GeSi2N4(010) surface (P21/m, monoclinic), 4.5 Å thick film
functional: GGA-PBE
ionization potential (IP): 5.92 eV

CoPAs2Cl2 (C2, monoclinic), ultrathin sheet, 2 monolayers
functional: rev-vdW-DF2
ionization potential (IP): 5.19 eV

ordered In0.5Ga0.25Al0.25N(010) surface (Cm, monoclinic), 6.7 Å thick film
functional: HSE06@PBE
ionization potential (IP): 6.22 eV

HfPtSe4 (C2/m), sheet, 2 layers
functional: DFT-LDA
ionization potential (IP): 5.52 eV

half-Heusler SnNiTi(110) surface, 4.1 Å thick film
functional: GGA-PBEsol
ionization potential (IP): 4.34 eV

SnS (Pnma), (110) surface, 3.8 Å film
functional: HSE06@PBE
ionization potential (IP): 5.52 eV
experiment: SnS (Pnma): ionisation energy = 4.71 eV (single crystal, 300 K, XPS)

ScGe2SbSe5 (P3m1, trigonal), ultrathin sheet, 1 layer thick
functional: DFT-LDA
remark: doubtful
ionization potential (IP): 6.40 eV

ordered InP0.5As0.5(11-20) surface (P3m1, trigonal), 6.3 Å thick film
functional: GGA-PBEsol
ionization potential (IP): 5.36 eV

Bi3SbTe6 (Cm, monoclinic), ultrathin sheet, 1 layer thick
functional: PBE0@PBE
ionization potential (IP): 5.86 eV

rutile HfO2 (P42/mnm), (001) surface, 9.6 Å film
functional: HSE06@PBE
ionization potential (IP): 7.27 eV

Hf4PtS8Se2, sheet
functional: HSE
ionization potential (IP): 6.49 eV

AlYO3(11-20) surface (R-3c, rhombohedral), 5.3 Å thick film
functional: DFT-LDA
ionization potential (IP): 6.53 eV